Calculated properties

With r2SCAN+rVV10, we obtain for Rb2LiRuCl6 in P-3m1 a me* of 8.00 m0.
Calculations on monoclinic CaAu2Sn3 in C2/m with DFT (r2SCAN) yield a product of resistivity and electron mean free path along the least favourable axis of 27.0 ×10⁻¹⁶ Ω m².
With DFT (r2SCAN), we obtain for orthorhombic SrNiP2 in Cmcm a reflectivity at 450 nm of 37 %, a reflectivity at 550 nm of 43 %, a reflectivity at 633 nm of 50 % and a reflectivity at 650 nm of 51 %.
With DFT (r2SCAN), we obtain for monoclinic HfFe3P2 in C2/m a μ0M of 0.059 T and a degree of spin polarisation at the Fermi energy of -37 %.